Q: What does GGA-PBE give for AlGaNAs in Pc?
A: The density is 4.296 g/cm³, the mean distance to the nearest neighbour is 2.045 Å, the lattice constant a is 5.958 Å, the lattice constant b is 7.595 Å, the lattice constant c is 6.348 Å and the β of the conventional cell is 92.52 °.